DD-PBE0 on HSE06 geometries gives Fe_{Ga}–S_{N} in wurtzite GaN (P6₃mc, No. 186) (charge +1, spin 5/2, about C3v symmetry, nucleus: Ga with 4 N at 1.94 to 1.98 Å, 4.77 Å from the atom with the most spin) (remark: the isotropic part lacks core polarization) an isotropic hf interaction constant a of ⁶⁹Ga of 3.10 MHz and a ⁶⁹Ga anisotropic hyperfine parameter b (A∥ = a + 2b) of 0.66 MHz.